Formula, Symmetry, System, Method, Remark, Highest Γ-point phonon frequency [cm⁻¹]
NaAlAsH, P6₃mc, at 3 gigapascals, HSE06 hybrid DFT, without LO-TO splitting, 1723
In₃AlP₂Sb₂, P3m1, -, HISS, without LO-TO splitting, 430
beryllium gold vanadium oxide (BeAuVO₄), I4̄, -, DFT (PBEsol), without LO-TO splitting, 848
Cd3ZnSTe3, R3m, -, DFT (PBEsol), without LO-TO splitting, 268
Ca₂Cu₂PAs, P6̄m2, -1.6% strain applied along the [11̄00] axis, r2SCAN meta-GGA, without LO-TO splitting, 287
TiTe4, P4/mcc, -, DFT (PBEsol), without LO-TO splitting, 285
gold tin antimonide (AuSnSb), F4̄3m, -, DFT (PBEsol), without LO-TO splitting, 100
Ba₄Cl₃FAt₄, I4̄2m, -, rVV10, without LO-TO splitting, 205
mercury zinc sulfide (Hg₄ZnS₅), I4̄m2, "uniaxial ε_[100] = +1%, ε⊥ = 0", DFT (PBEsol), without LO-TO splitting, 277
intermetallic Sc₃Hf₂AlRh₆, Immm, -1.2% isotropic strain within the (010) plane, DFT (PBEsol), without LO-TO splitting, 279
L12 NbRu₃, -, "uniaxial ε_[001] = +2%, ε⊥ = 0", HSE06 hybrid DFT, without LO-TO splitting, 190
manganese phosphide (Mn₂P), P4/nmm, -, HSE06 hybrid DFT, not the ground state; doubtful; without LO-TO splitting, 290
magnesium mercury zinc telluride (MgHg₃ZnTe₅), R3m, -, r2SCAN meta-GGA, without LO-TO splitting, 265
Hg₅Se₄Te, R3m, -, Stillinger-Weber (force field), without LO-TO splitting, 213
strontium gallium phosphide (SrGaP), P4/nmm, using the SrSnP cell parameters, HSE06 hybrid DFT, without LO-TO splitting, 382
A15 V₃Ge, Pm3̄n, -1% strain applied along the [001] axis, HSE12s, without LO-TO splitting, 333